Q: What does ωB97M-V//ωB97X-D3(BJ) give for the gas-phase dissociation WO⁻ → W + O⁻ (remark: not checked against measurements; includes a large, rough spin-orbit shift; a ground state's spin is unsure)?
A: The E_diss at 0 K is 6.83 eV.